DFT results

formula	space group	functional	remark	result
tetragonal CoLaPN	P4/nmm	r2SCAN	-	interband ε2 (3 eV) 9.5; interband ε2 (5 eV) 6.6
monoclinic Mg2Sr2Sb3	C2/m	r2SCAN+rVV10	-	bulk modulus 40 GPa
monoclinic Sc2NaKCl8	P2/m	r2SCAN+rVV10 shifted to the HSE06 gap	-	refractive index at long wavelengths 1.74; electronic permittivity 3.03; refractive index at 589 nm 1.77; birefringence at long wavelengths 0.105; birefringence at 589 nm 0.120; Abbe number 30
tetragonal Ni9NdSi2	I41/amd	r2SCAN	metallic, and in good metals electrons carry most of the heat	bulk over shear modulus 2.19; longitudinal sound speed 6.01 km/s; transverse sound speed 3.20 km/s; mean sound speed 3.58 km/s; Debye temperature 463 K; minimum lattice thermal conductivity 1.3 W/(m K)
C12H11BrN2O	P-1	r2SCAN+rVV10	-	field gradient Vzz (O) -13.9 ×10²¹ V/m²; field gradient's asymmetry (O) 0.43; quadrupole coupling size (O) 8.62 MHz; highest NQR line (O) 2.50 MHz; field gradient Vzz (Br) 73.1 ×10²¹ V/m²; field gradient's asymmetry (Br) 0.09
AgTa2O6	C2/m	r2SCAN shifted to the HSE06 gap	-	refractive index at 589 nm (along b) 2.68; refractive index at 589 nm (nearly perpendicular to the bc plane) 3.44; refractive index at 589 nm (at 8° from c) 8.62
cubic RuFe2Nb	F-43m	r2SCAN	-	shear modulus 83.6 GPa; Young's modulus 221 GPa; Poisson ratio 0.32; density 9.18 g/cm³; hydrostatic bulk modulus 211 GPa; universal anisotropy index 0.15
monoclinic Pt8PdRu2	C2/m	r2SCAN	-	states at Fermi level with spin-orbit coupling 1.22 per eV per atom
cubic IrFeZrHf	F-43m	r2SCAN	-	mean Bader basin volume (Hf) 13.5 Å³; mean Bader basin volume (Zr) 13.1 Å³; mean Bader basin volume (Fe) 16.1 Å³; mean Bader basin volume (Ir) 25.2 Å³
Ti2TaZn3	P4/mmm	r2SCAN	-	field gradient Vzz (Ti) 1.79 ×10²¹ V/m²; field gradient's asymmetry (Ti) 0.00; quadrupole coupling size (Ti) 10.7 MHz; highest NQR line (Ti) 2.30 MHz; field gradient Vzz (Ta) 20.6 ×10²¹ V/m²; field gradient's asymmetry (Ta) 0.00
cubic CrNaK2Cl6	Fm-3m	r2SCAN+U+rVV10	-	volume 24.8 Å³ per atom
monoclinic PuCr2Na2S6	C2/m	r2SCAN	-	electron mass (along b) 2.4 m_e; electron mass (along a) 2.4 m_e; electron mass (normal to the ab plane) 32 m_e
orthorhombic Rh3LaBAs	Cmcm	r2SCAN	-	electrons per atom (filled shells, B 2p) 2.3; band centre from the Fermi level (filled shells, B 2p) -4.80 eV; electrons per atom (filled shells, As 4s) 1.5; band centre from the Fermi level (filled shells, As 4s) -12.33 eV; electrons per atom (filled shells, As 4p) 3.4; band centre from the Fermi level (filled shells, As 4p) -4.56 eV
tetragonal Ra2IBrF2	P4mm	HSE06	-	calculated least direct gap 5.63 eV; calculated band gap with spin-orbit coupling 5.26 eV; calculated least direct gap with spin-orbit coupling 5.26 eV
monoclinic Rb3BP2	C2/c	r2SCAN+rVV10	-	elastic constant (C44) 10.8 GPa; elastic constant (C55) 12.5 GPa; elastic constant (C66) 7.5 GPa; elastic constant (C15) -6.7 GPa; elastic constant (C25) 2.1 GPa; elastic constant (C35) 1.3 GPa
tetragonal MnNb2B2	P4/mbm	r2SCAN	-	volume 11.5 Å³ per atom
orthorhombic GaIn2Sr5	Pbam	r2SCAN	-	nearest neighbours (Sr–Ga) 3.19 Å; nearest neighbours (Sr–In) 3.47 Å
rhombohedral Co2Y5B6	R-3m	r2SCAN	-	permittivity at 633 nm (ε1) 14; permittivity at 633 nm (ε2) 18
tetragonal Bi2LuO4I	P4/mmm	r2SCAN	-	electron density of states mass 0.25 m_e; effective density of conduction states at 300 K 3.2e+18 per cm³; distance to the next conduction band 1.74 eV; hole mass 0.73 m_e; hole density of states mass 3.3 m_e; effective density of valence states at 300 K 1.5e+20 per cm³
monoclinic Ag2P2O7	C2/m	r2SCAN	-	field gradient Vzz (Ag) -9.74 ×10²¹ V/m²; field gradient's asymmetry (Ag) 0.36; field gradient Vzz (P) 6.24 ×10²¹ V/m²; field gradient's asymmetry (P) 0.35
tetragonal ZnIr2ZrLa	I-4m2	r2SCAN	-	electrons per atom (filled shells, La 5d) 2.1; band centre from the Fermi level (filled shells, La 5d) -2.79 eV; electrons per atom (filled shells, La 4f) 0.2; band centre from the Fermi level (filled shells, La 4f) -2.12 eV; electrons per atom (filled shells, Zr 4d) 3.1; band centre from the Fermi level (filled shells, Zr 4d) -2.57 eV
cubic BaGeF6	Fm-3m	r2SCAN shifted to the HSE06 gap	-	onset of direct absorption at 10 per μm 9.76 eV; direct absorption at 589 nm 0.00 per μm; efficiency of an ideal solar cell 0.5 μm thick by direct absorption 0.0 %
TlAgSO4	P63	r2SCAN	-	electrons per atom (filled shells, Tl 6s) 1.9; band centre from the valence band top (filled shells, Tl 6s) -2.86 eV; electrons per atom (filled shells, Tl 6p) 0.5; band centre from the valence band top (filled shells, Tl 6p) -4.11 eV; electrons per atom (filled shells, Ag 4d) 9.9; band centre from the valence band top (filled shells, Ag 4d) -1.16 eV
half-Heusler CdLiSb	-	r2SCAN+rVV10	-	formation energy -0.45 eV per atom
tetragonal AgTeOF3	P42/n	r2SCAN with spin–orbit coupling	-	valence spin splitting 0.00 meV; valence spin splitting coefficient α 0.00 eV Å; conduction spin splitting 0.00 meV; conduction spin splitting coefficient α 0.00 eV Å
monoclinic Sc6Si2PSe3	C2/m	r2SCAN	-	elastic constant (C44) 76.4 GPa; elastic constant (C55) 52.1 GPa; elastic constant (C66) 47.5 GPa; elastic constant (C15) 12.4 GPa; elastic constant (C25) -6.3 GPa; elastic constant (C35) -7.1 GPa
V4MnRu3	P4/mmm	r2SCAN	-	colour CIELAB (L*) 80; colour CIELAB (a*) 1; colour CIELAB (b*) -1; colour CIELAB (C*) 2
Rh2AuGe	P4/mmm	r2SCAN	metallic, and in good metals electrons carry most of the heat	bulk over shear modulus 3.26; longitudinal sound speed 4.54 km/s; transverse sound speed 2.12 km/s; mean sound speed 2.39 km/s; Debye temperature 290 K; minimum lattice thermal conductivity 0.81 W/(m K)
rhombohedral FrBrCl2	R-3m	r2SCAN+rVV10	-	distance to the next valence band 0.00 eV
trigonal VZnEu2O2Se2	P3m1	r2SCAN	-	largest spin moment within a sphere 6.60 μB
tetragonal CuIrRh6	P4/mmm	r2SCAN	-	field gradient Vzz (Cu) 1.61 ×10²¹ V/m²; field gradient's asymmetry (Cu) 0.00; quadrupole coupling size (Cu) 8.56 MHz; highest NQR line (Cu) 4.28 MHz
tetragonal InCa8	I4/mmm	r2SCAN	-	absorption of a small sphere in water (400 to 700 nm) 56 μm²/μm³; absorption of a small sphere in water (700 to 1350 nm) 5.9 μm²/μm³